We ran PET-OMat-S (machine-learned potential) on Au1 Bi1 Pb1 Se3 [No. 11] and found that its lowest Γ-point phonon frequency excluding acoustic modes (imaginary reported as negative) is 12.85 cm⁻¹. When Cu8 Si1 [No. 139] is calculated with GFN1-xTB (tight binding), the lowest Γ-point phonon frequency excluding acoustic modes (imaginary reported as negative) is 76.15 cm⁻¹. When Ga2 Se1 Te1 [No. 186] (+1.6% biaxial strain in the (0001) plane, other dimensions held) is calculated with rev-vdW-DF2, the lowest Γ-point phonon frequency excluding acoustic modes (imaginary reported as negative) is 20.73 cm⁻¹. We ran SevenNet-0 (machine-learned potential) on IrCu3 [C2/m] and found that its lowest Γ-point phonon frequency excluding acoustic modes (imaginary reported as negative) is 101.6 cm⁻¹. We ran PET-OMAD-S (machine-learned potential) on Li3 P1 Se4 [No. 31] and found that its lowest Γ-point phonon frequency excluding acoustic modes (imaginary reported as negative) is 34.21 cm⁻¹. We ran HSE06 on Mg6TiO8 [Fm-3m] (+2% uniaxial strain along [001]) and found that its lowest Γ-point phonon frequency excluding acoustic modes (imaginary reported as negative) is 179.2 cm⁻¹. When Co1 Mg1 Mn2 [No. 216] is calculated with PBEsol (remark: not the ground state), the lowest Γ-point phonon frequency excluding acoustic modes (imaginary reported as negative) is 136.8 cm⁻¹. When As1 Co1 Fe1 [No. 189] is calculated with SevenNet-0 (machine-learned potential), the lowest Γ-point phonon frequency excluding acoustic modes (imaginary reported as negative) is 14.36 cm⁻¹. When As3 Nb12 P1 [No. 202] is calculated with PET-MAD-S 1.6 (machine-learned potential), the lowest Γ-point phonon frequency excluding acoustic modes (imaginary reported as negative) is 120.5 cm⁻¹. When Al2 O7 Ti2 [No. 12] is calculated with PBEsol, the lowest Γ-point phonon frequency excluding acoustic modes (imaginary reported as negative) is -154.7 cm⁻¹. When F1 Nb1 O3 Tl2 [No. 107] is calculated with SevenNet-0 (machine-learned potential), the lowest Γ-point phonon frequency excluding acoustic modes (imaginary reported as negative) is -79.68 cm⁻¹. When Bi2 O6 Sn1 Zr1 [No. 146] is calculated with MACE-MPA-0+D3(BJ) (machine-learned potential), the lowest Γ-point phonon frequency excluding acoustic modes (imaginary reported as negative) is 65.40 cm⁻¹.